PBEsol run on tetragonal ordered Mg0.25Cd0.75S (I-42m) finished: V/N = 24 A^3/atom